orthorhombic InAl2As3 (Imm2), (001) plane strained biaxially by -3.6% by PET-MAD-S 1.6 (machine-learned potential) → atomic volume 24 Å³ per atom